DFT results

- gas-phase reaction TiH(NEtMe)3 → Ti(NEtMe)2 + HNEtMe: transition-state theory on PBE0-D3(BJ) (remark: not checked against measurements; the saddle lies below the separated products; the products need a change of spin) lg(k∞/s⁻¹) at T = 200 °C -8.2, lg(k∞/s⁻¹) at T = 300 °C -4.4, lg(k∞/s⁻¹) at T = 400 °C -1.7
- gas-phase reaction BiH2(NEt2) → BiH3 + EtN=CHMe: transition-state theory on CCSD(T)//PBE0-D3(BJ) (remark: not checked against measurements) lg(k∞/s⁻¹) at T = 200 °C -14.4, lg(k∞/s⁻¹) at T = 300 °C -9.5, lg(k∞/s⁻¹) at T = 400 °C -6.0
- the gas-phase reaction Te(OEt)2 → TeH(OEt) + MeCHO: transition-state theory on ωB97M(2)//PBE0-D3(BJ) (remark: not checked against measurements) lg(k∞/s⁻¹) at T = 200 °C -7.7, lg(k∞/s⁻¹) at T = 300 °C -4.0, lg(k∞/s⁻¹) at T = 400 °C -1.3
- the gas-phase reaction HfCp(OiPr)3 → HfCp(OH)(OiPr)2 + propene: transition-state theory on PBE0-D3(BJ) (remark: not checked against measurements) lg(k∞/s⁻¹) at T = 200 °C -15.0, lg(k∞/s⁻¹) at T = 300 °C -10.0, lg(k∞/s⁻¹) at T = 400 °C -6.4
- the gas-phase reaction AlMe2(nPr) → AlHMe2 + propene: transition-state theory on ωB97M-V//PBE0-D3(BJ) (remark: not checked against measurements) lg(k∞/s⁻¹) at T = 200 °C -0.9, lg(k∞/s⁻¹) at T = 300 °C 1.5, lg(k∞/s⁻¹) at T = 400 °C 3.2
- the gas-phase reaction ZnMe(NHiPr) → ZnHMe + HN=CMe2: transition-state theory on ωB97M-V//PBE0-D3(BJ) (remark: not checked against measurements) lg(k∞/s⁻¹) at T = 200 °C -5.4, lg(k∞/s⁻¹) at T = 300 °C -2.2, lg(k∞/s⁻¹) at T = 400 °C 0.1
- the gas-phase reaction Zr(NMe2)4 → ZrH(NMe2)3 + MeN=CH2: transition-state theory on r2SCAN-D4//PBE0-D3(BJ) (remark: not checked against measurements; the saddle lies below the separated products) lg(k∞/s⁻¹) at T = 200 °C -6.0, lg(k∞/s⁻¹) at T = 300 °C -2.6, lg(k∞/s⁻¹) at T = 400 °C -0.3
- gas-phase reaction GeCl3(NEtMe) → GeHCl3 + MeN=CHMe: transition-state theory on r2SCAN-D4//PBE0-D3(BJ) (remark: not checked against measurements) lg(k∞/s⁻¹) at T = 200 °C -14.9, lg(k∞/s⁻¹) at T = 300 °C -10.0, lg(k∞/s⁻¹) at T = 400 °C -6.5